First-principles data

r2SCAN+rVV10 predicts that a neutral Cd atom on In's site in bare InAs(110) surface (1.57 nm² cell) has a mean length of the Cd atom's bonds to the host (in the top atomic layer) of 2.61 Å, a mean length of the Cd atom's bonds to the host (in the second atomic layer) of 2.67 Å, a mean length of the Cd atom's bonds to the host (in the third atomic layer) of 2.63 Å, a mean length of the Cd atom's bonds to the host (in the fourth atomic layer) of 2.63 Å and a mean length of the Cd atom's bonds to the host (in the sixth atomic layer) of 2.63 Å.